First-principles data

crystal & space group & method & result \\
\hline
Li$_7$Si$_2$ & P$\bar{6}$m2 & r2SCAN meta-GGA & highest vibration at Γ, without the longitudinal shift 432 cm⁻¹; lowest optical vibration -101 cm⁻¹ \\
CsMgAs & P4/nmm & r²SCAN+rVV10 & density 4.25 g/cm³; cohesive energy 2.74 eV/atom \\
NbW2Al8 & C2/m & DFT (PBE) & spin polarisation of the current, negative for the minority spin 0.0 % \\
BaBeB$_2$O$_5$ & C2 & r2SCAN meta-GGA & electronic permittivity 2.83 \\